Q: What does transition-state theory on HSE06-D3(BJ)//r2SCAN+rVV10 give for the reaction C3H9OSi* + H2 → C3H10OSi + H* at a full inhibitor layer of (diethylamino)trimethylsilane (bound by SiMe3(NEt2) + H* → SiC3H9* + C4H11N; 2.7 per nm²) on amorphous Al2O3 film surface with an areal OH density of 7.2/nm² (1.11 nm² supercell, gas pressure 10 Pa) (remark: r2SCAN+rVV10 missed its lab check on layers' densities and losses; one patch of a glass that a learned potential made; the slab has a lower form)?
A: The activation energy of the reaction from the adsorbed state, from the local Arrhenius slope at 250 °C is 1.58 eV, the log10 k_fwd (k_fwd in s⁻¹, adsorbed reactant) at 250 °C is -5.0, the log10 of the reverse rate constant in s⁻¹ at 250 °C is 7.7, the −k_B d ln k_des/d(1/T) of the gaseous product at 250 °C is 1.23 eV, the base-10 logarithm of the product desorption rate constant in s⁻¹ at 250 °C is 6.6 and the log10 of the fraction of impinging molecules that react at 250 °C is -19.2.

Task: estimate the transition-state theory on rev-vdW-DF2//r2SCAN+rVV10 result for the reaction HfCp(NMe2)3 → C11H22HfN3* + H* (by C-H scission; HfCp(NMe2)3 = (cyclopentadienyl)tris(dimethylamido)hafnium) at a full inhibitor layer of acetylacetone (enol) (bound by Hacac → C5H7O2* + ½ H2; 2.7 per nm²), less one molecule per cell, on clean (110) facet of W (1.48 nm² supercell, gas pressure 10 Pa) (remark: not checked against measurements; with estimated vibrations).
Answer: activation energy of the reaction from the adsorbed state, from the local Arrhenius slope at 250 °C 1.10 eV, log10 k_fwd (k_fwd in s⁻¹, adsorbed reactant) at 250 °C 2.5, log10 of the reverse rate constant in s⁻¹ at 250 °C 3.2 and log10 of the fraction of impinging molecules that react at 250 °C -3.0

Task: estimate the transition-state theory on r2SCAN+rVV10 result for the reaction [C5H7O2]* + Mo(NMe2)4 → NMe2* + [C5H7O2]Mo(NMe2)3* (Mo(NMe2)4 = tetrakis(dimethylamido)molybdenum) at a full inhibitor layer of acetylacetone (enol) (bound by Hacac → C5H7O2* + ½ H2; 3.4 per nm²), less one molecule per cell, on bare (100) face of TiN (1.78 nm² supercell, gas pressure 10 Pa) (remark: not checked against measurements; an unconfirmed saddle; other bonds change too; with estimated vibrations).
Answer: activation energy of the reaction from the adsorbed state, from the local Arrhenius slope at 250 °C 2.21 eV, log10 of the forward prefactor in s⁻¹ at 250 °C, with the adsorbed state as the initial state 8.0, log10 k_fwd (k_fwd in s⁻¹, adsorbed reactant) at 250 °C -13.3, log10 of the reverse rate constant in s⁻¹ at 250 °C -1.5 and log10 of the site-normalized forward reaction rate in s⁻¹ at 250 °C, treating the reaction as irreversible -22.2

Q: What does transition-state theory on r2SCAN+rVV10 give for the reaction Si-H* + HfCpCl3 → Si-Cl* + HfH(C5H5)Cl2 (HfCpCl3 = trichloro(cyclopentadienyl)hafnium) on Si(100)-(2×1) with two H per dimer, one on each dimer atom (1.18 nm² supercell, gas pressure 10 Pa) (remark: this method missed its lab check on sticking probabilities)?
A: The activation energy of the reaction from the adsorbed state, from the local Arrhenius slope at 250 °C is 1.17 eV, the log10 of the forward prefactor in s⁻¹ at 250 °C, with the adsorbed state as the initial state is 11.9, the log10 k_fwd (k_fwd in s⁻¹, adsorbed reactant) at 250 °C is 0.5, the log10 of the reverse rate constant in s⁻¹ at 250 °C is 9.8 and the log10 of the fraction of impinging molecules that react at 250 °C is -13.5.

Task: estimate the transition-state theory on optB88-vdW//r2SCAN+rVV10 result for the reaction N-H* + HfCl4 → N-HfCl3* + HCl at a full inhibitor layer of acetylacetone (enol) (bound by Hacac + NH2* → C5H7O2* + NH3; 3.4 per nm²), less one molecule per cell, on amorphous Si3N4 with 4.3 NH2 and 4.3 NH per 100 Å² of surface (1.16 nm² supercell, gas pressure 10 Pa) (remark: not checked against measurements; from a constrained structure, not a true saddle; its edge-sharing tetrahedra may be unusually reactive; one patch of a glass that a learned potential made; the slab has a lower form; with estimated vibrations).
Answer: activation energy of the reaction from the adsorbed state, from the local Arrhenius slope at 250 °C 1.32 eV, log10 k_fwd (k_fwd in s⁻¹, adsorbed reactant) at 250 °C 0.4 and log10 of the fraction of impinging molecules that react at 250 °C -7.4

Task: estimate the transition-state theory on r2SCAN+rVV10 result for the reaction HfCl4 → HfCl3* + Cl* at a full inhibitor layer of (dimethylamino)trimethylsilane (bound by SiMe3(NMe2) + H* → SiC3H9* + C2H7N; 2.8 per nm²), less one molecule per cell, on Cu2O(100) slab with 5.6 bridge-bonded OH per nm² (native Cu oxide model) (1.43 nm² supercell, gas pressure 10 Pa) (remark: not checked against measurements; from a constrained structure, not a true saddle; with estimated vibrations).
Answer: activation energy of the reaction from the adsorbed state, from the local Arrhenius slope at 250 °C 0.42 eV, log10 of the forward prefactor in s⁻¹ at 250 °C, with the adsorbed state as the initial state 14.1, log10 k_fwd (k_fwd in s⁻¹, adsorbed reactant) at 250 °C 10.0, log10 of the reverse rate constant in s⁻¹ at 250 °C 7.3 and log10 of the site-normalized forward reaction rate in s⁻¹ at 250 °C, treating the reaction as irreversible 4.1

Q: What does transition-state theory on optB88-vdW//r2SCAN+rVV10 give for the reaction O-H* + MoCl5 → O-MoCl4* + HCl at a full inhibitor layer of 1,3-diisopropylimidazol-2-ylidene (bound by IiPr + H* → C9H17N2*; 0.7 per nm²) on amorphous SiO2 with 4.1 OH per nm² (1.45 nm² cell, gas at 10 Pa) (remark: not checked against measurements; an unconfirmed saddle; one patch of a glass that a learned potential made; the slab has a lower form; with estimated vibrations)?
A: The activation energy of the reaction from the adsorbed state, from the local Arrhenius slope at 400 °C is 1.84 eV, the log10 k_fwd (k_fwd in s⁻¹, adsorbed reactant) at 400 °C is -0.6, the log10 of the reverse rate constant in s⁻¹ at 400 °C is 2.7 and the log10 of the fraction of impinging molecules that react at 400 °C is -2.8.

Task: estimate the transition-state theory on r2SCAN+rVV10 result for the reaction Ru(dmbd)(CO)3 → Ru(dmbd)(CO)2* + CO* (Ru(dmbd)(CO)3 = tricarbonyl(2,3-dimethylbutadiene)ruthenium) on 0.25 ML O(hcp)/Ru(0001) in the (2×2) phase (1.01 nm² supercell, gas pressure 10 Pa) (remark: this method missed its lab check on sticking probabilities).
Answer: activation energy of the reaction from the adsorbed state, from the local Arrhenius slope at 250 °C 0.51 eV, log10 of the forward prefactor in s⁻¹ at 250 °C, with the adsorbed state as the initial state 13.1, log10 k_fwd (k_fwd in s⁻¹, adsorbed reactant) at 250 °C 8.2, log10 of the reverse rate constant in s⁻¹ at 250 °C 6.7 and log10 of the site-normalized forward reaction rate in s⁻¹ at 250 °C, treating the reaction as irreversible 4.1

Task: estimate the transition-state theory on HSE06-D3(BJ)//r2SCAN+rVV10 result for the reaction C5H13O3Si* + H2O → C5H14O3Si + OH* at a full inhibitor layer of trimethoxy(propyl)silane (bound by Si(nPr)(OMe)3 + H* → SiC5H13O2* + CH4O; 2.5 per nm²) on amorphous HfO2 with 6.7 OH per nm² (1.19 nm² cell, gas at 10 Pa) (remark: r2SCAN+rVV10 missed its lab check on layers' densities and losses; one patch of a glass that a learned potential made).
Answer: activation energy of the reaction from the adsorbed state, from the local Arrhenius slope at 250 °C 0.76 eV, log10 k_fwd (k_fwd in s⁻¹, adsorbed reactant) at 250 °C 4.5, log10 of the reverse rate constant in s⁻¹ at 250 °C 9.5, −k_B d ln k_des/d(1/T) of the gaseous product at 250 °C 0.92 eV, base-10 logarithm of the product desorption rate constant in s⁻¹ at 250 °C 12.3 and log10 of the fraction of impinging molecules that react at 250 °C -7.0

Task: estimate the transition-state theory on optB88-vdW//r2SCAN+rVV10 result for the reaction O-H* + HfCl4 → O-HfCl3* + HCl at a full inhibitor layer of butanethiol (bound by BuSH + OH* → C4H9S* + H2O; 5.2 per nm²), less one molecule per cell, on amorphous InGaZnO4 film surface with an areal OH density of 6.9/nm² (1.16 nm² supercell, gas pressure 10 Pa) (remark: not checked against measurements; from a constrained structure, not a true saddle; one patch of a glass that a learned potential made; the slab has a lower form; the true top may be higher; with estimated vibrations).
Answer: activation energy of the reaction from the adsorbed state, from the local Arrhenius slope at 250 °C 0.71 eV, log10 k_fwd (k_fwd in s⁻¹, adsorbed reactant) at 250 °C 6.3 and log10 of the fraction of impinging molecules that react at 250 °C -3.5

Q: What does transition-state theory on rev-vdW-DF2//r2SCAN+rVV10 give for the reaction Ru(EtCp)2 → C14H17Ru* + H* (by C-H scission; Ru(EtCp)2 = bis(ethylcyclopentadienyl)ruthenium) at a full inhibitor layer of acetylacetone (enol) (bound by Hacac → C5H7O2* + ½ H2; 3.3 per nm²), less one molecule per cell, on bare Mo(110) (1.54 nm² cell, gas at 10 Pa) (remark: not checked against measurements; an unconfirmed saddle; with estimated vibrations)?
A: The activation energy of the reaction from the adsorbed state, from the local Arrhenius slope at 250 °C is 1.38 eV, the log10 k_fwd (k_fwd in s⁻¹, adsorbed reactant) at 250 °C is -0.4, the log10 of the reverse rate constant in s⁻¹ at 250 °C is 1.2 and the log10 of the fraction of impinging molecules that react at 250 °C is -12.7.

Q: What does transition-state theory on r2SCAN+rVV10 give for the reaction Ti(NMe2)4 → C8H23N4Ti* + H* (by C-H scission; Ti(NMe2)4 = tetrakis(dimethylamido)titanium) on clean (111) facet of Cu (0.88 nm² supercell, gas pressure 10 Pa) (remark: this method missed its lab check on sticking probabilities; crowded by its periodic images; with estimated vibrations)?
A: The activation energy of the reaction from the adsorbed state, from the local Arrhenius slope at 250 °C is 0.81 eV, the log10 of the forward prefactor in s⁻¹ at 250 °C, with the adsorbed state as the initial state is 13.6, the log10 k_fwd (k_fwd in s⁻¹, adsorbed reactant) at 250 °C is 5.8, the log10 of the reverse rate constant in s⁻¹ at 250 °C is 8.4 and the log10 of the fraction of impinging molecules that react at 250 °C is -2.0.

Q: What does transition-state theory on rev-vdW-DF2//r2SCAN+rVV10 give for the reaction C6H6N* + H2 → aniline + H* at a full inhibitor layer of aniline (bound by aniline + OH* → C6H6N* + H2O; 3.9 per nm²) on amorphous Ta2O5 film surface with an areal OH density of 4.7/nm² (1.27 nm² supercell, gas pressure 10 Pa) (remark: r2SCAN+rVV10 missed its lab check on layers' densities and losses; one patch of a glass that a learned potential made; the slab has a lower form)?
A: The activation energy of the reaction from the adsorbed state, from the local Arrhenius slope at 250 °C is 1.22 eV, the log10 k_fwd (k_fwd in s⁻¹, adsorbed reactant) at 250 °C is -0.3, the log10 of the reverse rate constant in s⁻¹ at 250 °C is 10.2 and the log10 of the fraction of impinging molecules that react at 250 °C is -14.8.

Task: estimate the transition-state theory on r2SCAN+rVV10 result for the reaction Ru(tmm)(CO)3 → C7H5O3Ru* + H* (by C-H scission; Ru(tmm)(CO)3 = tricarbonyl(trimethylenemethane)ruthenium) at a full inhibitor layer of bis(dimethylamino)dimethylsilane (bound by SiMe2(NMe2)2 → SiC6H17N2* + ½ H2; 0.7 per nm²) on clean (0001) facet of Co (1.47 nm² supercell, gas pressure 10 Pa) (remark: not checked against measurements; with estimated vibrations).
Answer: activation energy of the reaction from the adsorbed state, from the local Arrhenius slope at 250 °C 0.59 eV, log10 of the forward prefactor in s⁻¹ at 250 °C, with the adsorbed state as the initial state 12.8, log10 k_fwd (k_fwd in s⁻¹, adsorbed reactant) at 250 °C 7.1, log10 of the reverse rate constant in s⁻¹ at 250 °C 9.4 and log10 of the fraction of impinging molecules that react at 250 °C 0.0

Q: What does transition-state theory on r2SCAN+rVV10 give for the reaction [C4H9S]* + Ru(EtCp)2 → EtCp* + [C4H9S]Ru(EtCp) (Ru(EtCp)2 = bis(ethylcyclopentadienyl)ruthenium) at a full inhibitor layer of butanethiol (bound by BuSH + OH* → C4H9S* + H2O; 2.7 per nm²), less one molecule per cell, on amorphous TiO2 with 4.1 OH per nm² (1.46 nm² cell, gas at 10 Pa) (remark: not checked against measurements; a higher saddle may lie on the way; from a constrained structure, not a true saddle; one patch of a glass that a learned potential made; the constraint may raise the top; the products lie above the transition state; with estimated vibrations)?
A: The activation energy of the reaction from the adsorbed state, from the local Arrhenius slope at 250 °C is 2.05 eV, the log10 of the forward prefactor in s⁻¹ at 250 °C, with the adsorbed state as the initial state is 12.7, the log10 k_fwd (k_fwd in s⁻¹, adsorbed reactant) at 250 °C is -7.0 and the log10 of the fraction of impinging molecules that react at 250 °C is -18.3.